| Compound | Symmetry | System | Method | Remark | Result |
|---|---|---|---|---|---|
| elementary step SiH₃CH₃* → CH₃* + SiH₃* over the Si termination of Mo₃Si(110) in the presence of preadsorbed iodine (5.9 atoms/nm²) | - | in-plane cell area 1.35 nm² | RPBE//rev-vdW-DF2 | the layer rearranges into a higher form than its reference, and a lower one may exist; the reactant is unbound in this method, so this means little | forward barrier Ea,fwd, referenced to the adsorbed reactant 2.48 eV |
| hydroxylated m-ZrO₂(1̄11) at a bridging OH coverage of 4.5 nm⁻² | - | O atom (bonded to C, and to Zr of the surface; accepting an H bond from O) of intact adsorbed CF3COOH, adsorption density 0.75 nm⁻² | r2SCAN ΔSCF on r2SCAN+rVV10 geometries | not checked against measurements; at best metastable, as a reacted form is lower; a bond of the surface opens | O 1s binding energy minus that of O bonded to C in gaseous CF₃COOH -3.40 eV; initial-state term of ΔEB(O 1s) relative to O attached to C in CF₃COOH gas -1.27 eV; final-state effect on the O 1s core-electron binding energy shift from O bonded to C in gaseous CF₃COOH -2.13 eV |
| Pd (palladium) | Fm3̄m, cubic | Pd-site Nb impurity at the edge dislocation (b = 1/2⟨110⟩), b = 1/2⟨110⟩, line direction ⟨112⟩, slip plane (111), defect spacing of 9.5 Å along the line | DFT-PBEsol | - | Nb nearest-neighbour distance at the dislocation core 2.65 Å; q_Löwdin(Nb) at the dislocation core 0.36 e; separation between the most favourable binding site and the centre of the dislocation core 3.9 Å; percentage excess in Voronoi volume at its preferred site in the pristine core 3.8 % |
| IrSi (iridium monosilicide) | Pnma, orthorhombic | interstitial Ar (Arᵢ) diffusion, kick-out path with Ar replacing Si, parallel to [001], the direction of lowest diffusivity | RPBE + harmonic transition-state theory on rescaled r2SCAN geometries and vibrations | not checked against measurements; the small cell strains the interstitial, raising its energy; the small cell strains the saddle, raising its energy; one saddle of the network is mostly a move of host atoms, with an assumed prefactor; a lower path may have been missed; most of the impurity would be trapped at vacancies, so a measured diffusivity would be lower | log10 of the diffusion coefficient in m²/s at 100 °C -46.7; log10 of the diffusion coefficient in m²/s at 400 °C -28.6; log10 of the diffusion coefficient in m²/s at 800 °C -20.2; Arrhenius activation energy Ea of diffusion at 400 °C 3.01 eV; log10 of the diffusion pre-exponential factor D0 (m²/s) at 400 °C -6.1 |
| W (wolfram) | Im3̄m, cubic | Sb randomly substituted for W, c = 12.0/100 per lattice site, no phonons, direction-averaged | r2SCAN + Kubo-Greenwood on PBEsol geometries | spin-orbit coupling, which is left out, would probably raise it | residual resistivity ρ0 118 μΩ·cm; ρ_res/c (c = defect concentration) 9.8 μΩ cm per % of sites |
| 2D heterojunction of monolayer HfSe₂ and polar α-In₂Se₃-structured monolayer In₂Te₃ | - | √3×√3 polar layer rotated 30° and strained to the 2×2 HfSe₂ lattice, with its polarization and tetrahedrally coordinated side toward the overlayer | HSE06 on r2SCAN+rVV10 geometries | not checked against measurements | Ev(HfSe₂) − Ev(polar layer) -1.101 eV; HfSe₂ VB edge position relative to E_vac below the polar layer -7.077 eV; CBM of HfSe₂ relative to the CBM of the polar layer -1.107 eV; HfSe₂ CB edge vs. vacuum below the polar layer -5.801 eV |
| amorphous In-Ga-Zn oxide (In:Ga:Zn = 2:1:2) | - | O atom (bonded to 1 In and 2 Zn; 2.90 Å from the defect) at interstitial H (charge -1; as a hydroxyl; nearest metals In at 2.7 Å, Zn at 2.7 Å, Zn at 2.7 Å, Ga at 2.9 Å and Zn at 3.0 Å) | DFT (r2SCAN) | not checked against measurements; a learned potential made the glass; metals trap two of the electrons, and in HSE06 such forms are almost never as stable as charge +1; includes a lasting rearrangement of the glass; without the cell's charged background, about 0.2 eV higher per unit of positive charge; with the core hole its sign may differ | initial-state ΔBE(O 1s) vs. the O mean in the defect-free film -0.47 eV; change in the atom's initial-state O 1s binding energy on introducing the defect -0.71 eV |
| otherwise H-terminated diamond(001)-(2×1) surface | - | reaction F* + H* → HF(g) (recombinative desorption) at the two atoms of one dimer (C-F and C-H), A = 1.01 nm² per surface cell | RPBE//r2SCAN+rVV10 | not checked against measurements | reaction energy to the separated products 2.53 eV; reaction energy ΔE before by-product desorption, products adsorbed 2.28 eV; product desorption energy 0.25 eV |